Computed values

According to r2SCAN+rVV10, a surface W atom (bonded to 10 W, and to Al of the adsorbate; level with the adsorbate-free surface's top heavy atom; one of 2 alike) beside reacted AlMe2Cl (split into C2H6Al (on W) and Cl (on W)) on adsorbate-free W(110) (coverage 0.88 × 10¹⁴ cm⁻²) (remark: other products may be lower) has a smallest bond length d(W–W) of 2.67 Å, a length of the longest tungsten–tungsten bond of 3.25 Å and a length of the W-Al bond to the adsorbed species of 2.67 Å.